Formula & Symmetry & System & experiment & Functional & Remark & Result \\
\hline
hexagonal barium chloride (10$\bar{1}$0) surface & - & 6.9 Å slab & - & GGA-PBE & - & ionization energy 7.52 eV \\
zincblende aluminum phosphide (110) surface & - & 5.8 Å slab & - & DFT-LDA & - & ionization energy 5.74 eV \\
AlBN$_2$ & Cm & $\mathrm{V_{B}}$ (q = 0) defect (site 1 of 3), 36-atom host supercell, chemical potentials taken from the elemental phases & - & DFT-LDA & doubtful: it includes the strain energy of another functional's geometry & formation energy 7.69 eV \\
2H-WSSe & - & free-standing 2D crystal, 1L & - & PBE+D3(BJ) & - & mean distance to the nearest neighbour 2.455 Å; height between the outermost atoms 3.264 Å; lattice constant a 3.220 Å \\
AuCrV$_2$O$_7$ & C2 & $\mathrm{Vac_{O}}$ (q = 0) defect (next to 1 Au, 1 Cr and 1 V), 33 atoms per supercell & - & GGA-PBEsol & - & mean outward shift of the defect site's first shell of neighbours -0.360 Å; largest shift of a host atom 1.421 Å \\
Mg$_2$TiSn$_3$O$_{10}$ & Cm & - & - & DFT-LDA & - & calculated band gap 2.77 eV \\
silicon-I (111) surface & - & 9.4 Å thick hydrogen-passivated film & bulk Si (cubic, Fd-3m): band gap = 1.12 eV (298 K) & HSE06 hybrid DFT & - & calculated band gap 1.76 eV \\
alpha′-Ag3In & Pm-3m & (111) surface, 9.8 Å film & - & PET-OMAD-S (machine-learned potential) & - & surface energy 0.79 J/m2 \\
CuAu-type copper indium diselenide & - & $\mathrm{Cu_{i}}$ (q = 0) defect, 32-atom host supercell, chemical potentials taken from the elemental phases & - & r²SCAN+D4 & - & formation energy 2.01 eV \\
Hf$_5$C$_2$N$_3$ (100) surface & R$\bar{3}$m & 11.1 Å slab & - & GGA-PBE & - & work function 4.74 eV \\
Sn$_4$Se$_3$S$_5$ & - & free-standing 2D crystal & - & RPBE+D3 & doubtful & ionization energy 6.22 eV \\
reidite (zirconium silicate) & I4$_1$/a & (001) surface, 5.2 Å slab & - & GGA-PBEsol & - & ionization energy 7.40 eV \\
HfZrO4 & P21/m & (010) surface, 7.1 Å film & - & HSE06@PBE & - & ionization energy 7.01 eV \\
cubic BaF2 & Fm-3m & (111) surface, 14.4 Å film & surface energy = 0.28 J/m² ((111) face, cleavage) & GGA-PBEsol & doubtful: it includes the strain energy of another functional's geometry & surface energy 0.32 J/m2 \\
PbGeSSe (010) surface & Pmn2$_1$ & 11.5 Å slab & - & GGA-PBEsol & - & surface energy 0.15 J/m2 \\
Ga$_2$AlP$_2$As & P3m1 & $\mathrm{As_{Ga}}$ (q = 0) defect (next to 3 As and 1 P), 24 atoms per supercell & - & PBEsol+D3 & - & calculated gap between filled and empty levels 0.079 eV \\
skippenite (Bi$_2$Se$_2$Te) & R$\bar{3}$m & free-standing 2D crystal, 3-layer-thick film & - & GGA-PBE & - & ionization energy 5.34 eV \\
MgGa$_3$ & P6$_3$/mmc & $\mathrm{H_{i}}$ (q = 0) defect, 24-site supercell, μ_Mg at the Mg-rich limit & - & SCAN & doubtful: it includes the strain energy of another functional's geometry & formation energy 0.70 eV \\
Fe2SeTe & Pmmn & (100) surface, 5.8 Å film & - & GGA-PBEsol & - & work function 4.65 eV \\
Cd$_2$SSe & P4/mmm & $\mathrm{Cl_{S}}$ defect, 1 out of 8 & - & PET-OMAD-S (machine-learned potential) & - & substitution energy -0.82 eV \\
Rb$_2$Hf$_2$O$_5$ & P4/mmm & $\mathrm{V_{Rb}}$ (q = 0) defect (8-fold site), 36-atom host supercell, chemical potentials taken from the elemental phases & - & GGA-PBE & - & formation energy 3.21 eV \\
In$_3$Ga$_3$Al$_2$P$_8$ & C2 & - & - & GGA-PBE & - & volume 22.8 Å³/atom \\
Li2BiNbO6 & R-3 & (11-20) surface, 10.5 Å film & - & r2SCAN meta-GGA & - & electron affinity 6.01 eV \\
BiSbTeSe2 & R3m & - & - & PET-OMat-S+D3(BJ) (machine-learned potential) & - & elastic constant C44 22.56 GPa; highest zone-centre vibration of the computed cell 179.1 cm⁻¹; energy of mixing from BiSbTe3 and BiSbSe3 in the R3m structure -18.11 meV/atom; Poisson's ratio (Hill average) 0.281 \\
Td-tungsten ditelluride & - & free-standing 2D crystal, 3-layer-thick film & - & PBE+D3(BJ) & - & density of states within about 0.2 eV of the Fermi level 0.207 states/eV per atom \\
WMoSi$_4$ & Cmmm & $\mathrm{Si_{Mo}}$ (q = 0) defect, 48-atom host supercell, chemical potentials taken from the elemental phases & - & r2SCAN meta-GGA & - & formation energy 6.29 eV \\
SiO2 & I-4 & (110) surface, 18.8 Å film & SiO2 (amorphous): ionisation energy = 9.4 eV & GGA-PBEsol & - & ionization energy 8.12 eV \\
TaSiC$_2$ (11$\bar{2}$0) surface & P3m1 & 4.8 Å slab & - & GGA-PBE & - & mean distance to the nearest neighbour 1.895 Å; distance between the film's outermost nuclei 3.357 Å; shortest distance between two atoms 1.813 Å \\
Ru$_2$Co$_3$Si$_5$ & P4/mmm & $\mathrm{Co_{Si}}$ (q = 0) defect (site 3 of 3), 40-atom host supercell, chemical potentials taken from the elemental phases & - & GGA-PBEsol & - & formation energy 0.89 eV \\
HfTiSi$_2$ & Pmc2$_1$ & $\mathrm{Zr_{Ti}}$ defect, x_Zr = 25% & - & rev-vdW-DF2 & - & density of states within about 0.4 eV of the Fermi level 0.356 states/eV per atom \\
ZrTi$_3$O$_8$ & C222 & - & - & r2SCAN meta-GGA & doubtful: it includes the strain energy of another functional's geometry & formation energy -3.45 eV/atom \\
Cs$_2$LiInCl$_6$ & Fm$\bar{3}$m & $\mathrm{H_{i}}$ (q = 0) defect, 30 atoms per supercell & - & r2SCAN meta-GGA & - & calculated widest gap near the Fermi level 2.945 eV; calculated gap between filled and empty levels 0.000 eV \\